pristine amorphous HfO$_{2}$, (cyclopentadienyl)tris(dimethylamido)hafnium adsorbed, surface cell area 1.19 nm², p = 10 Pa
functional: transition-state theory on ωB97M-V//r2SCAN+rVV10
remark: not checked against measurements; crowded by its periodic images; one patch of a glass that a learned potential made
log10 of the equilibrium fractional coverage by the intact molecule at 250 °C, ignoring reactions: 0.0

clean (100)-oriented TiN surface, bis(cyclopentadienyl)nickel adsorbed on a full inhibitor layer of aniline (bound by aniline → C6H6N* + ½ H2; 4.5 per nm²), 1.78 nm² of surface per supercell
functional: transition-state theory on optB88-vdW//r2SCAN+rVV10
remark: not checked against measurements; its electronic state is in doubt; with estimated vibrations
Arrhenius E$_{a}$ for molecular desorption at 250 °C: 0.50 eV
common logarithm of k$_{des}$ in s⁻¹ for the molecularly adsorbed species leaving intact at 150 °C: 10.7
common logarithm of k$_{des}$ in s⁻¹ for the molecularly adsorbed species leaving intact at 250 °C: 11.9
common logarithm of k$_{des}$ in s⁻¹ for the molecularly adsorbed species leaving intact at 350 °C: 12.6